First-principles data

formula, symmetry, functional, G0W0 quasiparticle lifetime of electrons 2 eV above the Fermi level [fs], G0W0 electron inelastic mean free path at 2 eV [nm], G0W0 electron inelastic mean free path at 5 eV [nm], quasihole lifetime at 2 eV from one-shot GW [fs], hot-hole inelastic mean free path λ_h at 2 eV from one-shot GW [nm]
ZrNbB₂, "Amm2, no. 38", G0W0@r2SCAN, 9.9, 5.8, 1.1, 6.4, 2.0